Calculated properties

With r2SCAN, we obtain for Li replacing Ta in orthorhombic tritantalum pentanitride (Wyckoff position 4c, coordinated by 6 N at an average distance of 2.08 Å) a number of unpaired electrons (q = +2) of 0.0, a number of unpaired electrons (q = +1) of 1, a number of unpaired electrons (q = -4) of 0.0 and an on-site magnetic moment of Li in the +1 charge state, integrated over the PAW sphere of 0.00 μ_B.
With r2SCAN, we obtain for Sc replacing Ba in rhombohedral barium metatitanate a number of unpaired electrons (q = +1) of 0.0 and a number of unpaired electrons (q = 0) of 1.